Q: What does rVV10 give for hafnium triselenide (P2₁/m, no. 11) (+1.5% uniaxial strain parallel to [010]) (remark: without LO-TO splitting)?
A: The highest Γ-point phonon frequency is 261 cm^-1.
Experiment gives unstrained HfSe3 (P21/m) a highest zone-centre phonon of 296 cm⁻¹ (Ag diatomic Se-Se stretch, Raman).

Task: estimate the HSE06 hybrid DFT result for CuScLa₂ (P4mm, no. 99) (remark: without LO-TO splitting).
Answer: highest Γ-point phonon frequency 168 cm^-1